| compound | symmetry | system | method | result |
|---|---|---|---|---|
| ordered W0.25Mo0.75Se2 | Pmm2 | neutral molybdenum-on-selenium antisite (site 1 of 4), 24 atoms per supercell | r²SCAN | largest spin moment on one atom 1.887 μB |
| zincblende Sn0.5Ge0.5(1 1 0) surface | - | H-terminated 6.5 Å slab | r²SCAN | ionization potential 4.75 eV |